DFT results

NbW3Se8 in Imm2, -1% biaxial strain in the (010) plane by DFT (LDA) (remark: doubtful) -> DOS near E_F (about ±0.4 eV) 0.272 states/eV per atom
NaAlSTe in Pmm2 by DFT (r2SCAN) (remark: doubtful) -> harmonic mean of the directional hole effective masses 0.564 m₀
ZrHf3O8 in #122 by DFT (PBE) -> conduction-band effective mass 0.64 m₀
TiNbC2 in #74 by DFT (PBE) -> DOS near E_F (about ±0.4 eV) 0.324 states/eV per atom